First-principles data

Formula	Space group	Case	Functional	Cubic force at classical thermal amplitudes (% of harmonic)	Percentage contribution of four-phonon processes to the scattering of heat-carrying phonons	Percentage contribution of tunneling to thermal conductivity
trigonal ZnSnTeO6	#150	at 300 K	DFT (r2SCAN)	13	8	7